Calculated properties

Within GGA-PBEsol, ordered In0.25Al0.75P0.5As0.5 (space group Cm) is found to have a mean distance from the Al site to its 4 nearest neighbours of 2.423 Å.
Al2S2Te (space group I4_1md) (at the lattice parameters of Ga2S2Te) was studied in r²SCAN, where its mean distance from the Al site to its 4 nearest neighbours equals 2.369 Å.
Al3P2As (space group C2/m) was studied in GGA-PBEsol, where its mean distance from the Al site to its 4 nearest neighbours equals 2.460 Å.
Within HSE, ordered Sc0.5Al0.5N (space group C2/m) is found to have a mean distance from the Al site to its 4 nearest neighbours of 1.981 Å.
Within r²SCAN, ordered In0.75Al0.25P0.5Sb0.5 (space group Cm) is found to have a mean distance from the Al site to its 4 nearest neighbours of 2.572 Å.
Al2B2AsBi3 (space group C2) was studied in r²SCAN, where its mean distance from the Al site to its 4 nearest neighbours equals 2.673 Å.